Calculated properties

beta-WB in Cmcm, +1% uniaxial strain along [001] by r2SCAN (remark: without LO-TO splitting) -> highest-frequency Γ mode without LO–TO splitting 646 cm-1
CuPt-ordered InGaP$_2$ in R3m by OFR2 -> V/N 22.7 Å³/atom
iodine trichloride (ICl$_3$) in P$\bar{1}$, external pressure of 6 GPa by HSE06+D3 -> theoretical band gap 2.50 eV
NiPt$_2$Pd in P4/mmm by r2SCAN (remark: without LO-TO splitting) -> highest-frequency Γ mode without LO–TO splitting 247 cm-1
BiAlO$_2$S in P4mm by BEEF-vdW -> elastic constant C$_{13}$ 59.87 GPa, elastic constant C$_{33}$ 136.2 GPa, elastic constant C$_{44}$ 35.89 GPa, ν$_H$ 0.292, v$_L$ (polycrystal) 5.256 km/s, transverse sound velocity v$_t$ of the polycrystalline aggregate 2.849 km/s
Ti$_2$Pd$_3$Ag in P4mm, in the unit cell of Hf$_2$Pd$_3$Ag by HSE06 -> theoretical band gap 0.00 eV
La$_2$Zn$_2$GeSn in P$\bar{6}$m2 by r2SCAN -> density of states within about 0.2 eV of the Fermi energy 0.650 states/eV per atom, Voigt–Reuss–Hill shear modulus 50.30 GPa, aggregate Young's modulus Y (VRH) 122.2 GPa, elastic constant C$_{11}$ 154.2 GPa, elastic constant C$_{12}$ 47.73 GPa, elastic constant C$_{13}$ 36.37 GPa
Ti3Zn2In in P4/mmm by r2SCAN+SOC -> density of states within about 0.2 eV of the Fermi energy 1.007 states/eV per atom
Ag$_2$HfWO$_6$ in R$\bar{3}$ by HSE06 -> formation enthalpy -1.92 eV per atom
GeBiTe3 in R-3 by r2SCAN+D3(BJ) -> min. optical phonon freq. at Γ (imag. as negative) 30.19 cm-1
B2 VRu in Pm-3m by PBEsol -> theoretical band gap 0.00 eV [measured: band gap 0 eV (CsCl type, a metal, no gap)]
In$_2$Al$_2$NP$_3$ in Pmm2, uniaxial strain ε = -1.5% along [010] by HSE06 -> V/N 19.7 Å³/atom